DFT results

ZrRhSi (P-62m) / DFT-r2SCAN / interband contribution to ε_2 at 3 eV 18 / interband contribution to ε_2 at 5 eV 9.6
D022 HfGa3 (I4/mmm) / DFT-r2SCAN / interband contribution to ε_2 at 0.5 eV 20 / interband contribution to ε_2 at 0.75 eV 13 / interband contribution to ε_2 at 1 eV 14 / interband contribution to ε_2 at 1.25 eV 13 / interband contribution to ε_2 at 1.5 eV 18 / interband contribution to ε_2 at 2 eV 24
hexagonal Be2Ni3Y (P6/mmm) / DFT-r2SCAN / interband contribution to ε_2 at 3 eV 8.3 / interband contribution to ε_2 at 5 eV 5.7
tetragonal AuGaMg2Sr (I4mm) / DFT-r2SCAN / interband contribution to ε_2 at 3 eV 5.9 / interband contribution to ε_2 at 5 eV 4.5
C15b CaMgNi4 / DFT-r2SCAN / interband contribution to ε_2 at 3 eV 8.2 / interband contribution to ε_2 at 5 eV 6.1
orthorhombic B2GeNi6 (Immm) / DFT-r2SCAN / interband contribution to ε_2 at 0.5 eV 106 / interband contribution to ε_2 at 0.75 eV 73 / interband contribution to ε_2 at 1 eV 41 / interband contribution to ε_2 at 1.25 eV 29 / interband contribution to ε_2 at 1.5 eV 25 / interband contribution to ε_2 at 2 eV 20
La4CoBi (C2/m) / DFT-r2SCAN / interband contribution to ε_2 at 3 eV 15 / interband contribution to ε_2 at 5 eV 7.2
orthorhombic Cu3Ni (Cmmm) / DFT-r2SCAN / interband contribution to ε_2 at 0.5 eV 56 / interband contribution to ε_2 at 0.75 eV 42 / interband contribution to ε_2 at 1 eV 28 / interband contribution to ε_2 at 1.25 eV 22 / interband contribution to ε_2 at 1.5 eV 17 / interband contribution to ε_2 at 2 eV 14
MgIr3Al2 (P4/mmm) / DFT-r2SCAN / interband contribution to ε_2 at 3 eV 11 / interband contribution to ε_2 at 5 eV 6.9
orthorhombic ErGaRh (Pnma) / DFT-r2SCAN / interband contribution to ε_2 at 3 eV 17 / interband contribution to ε_2 at 5 eV 7.1
hexagonal B2Nd3Ni13 (P6/mmm) / DFT-r2SCAN / interband contribution to ε_2 at 3 eV 13 / interband contribution to ε_2 at 5 eV 6.6
orthorhombic CuPd6Zn2 (Fmmm) / DFT-r2SCAN / interband contribution to ε_2 at 3 eV 9.5 / interband contribution to ε_2 at 5 eV 5.8